DFT results

rSCAN run on ordered W₀.₅Mo₀.₅Si₂ (P2₁/m) (remark: doubtful: it includes the strain energy of another functional's geometry) finished: energy of formation = -0.38 eV/atom